Simulation summary

Compound & Space group & Case & Method & Phonon thermal conductivity [W m-1 K-1] & Monoisotopic lattice thermal conductivity [W m-1 K-1] & Lattice thermal conductivity at a crystallite size of 100 nm [W m-1 K-1] & Phonon thermal diffusivity D_ph [mm²/s] & C_V/V [MJ/(m³ K)] & Heat-capacity-weighted phonon–phonon linewidth in per cent of frequency \\
\hline
AgCrO8P2 & P-1, No. 2 & T = 300 K & r²SCAN+U & 6.0 & 6.0 & 4.4 & 2.6 & 2.26 & 1.6 \\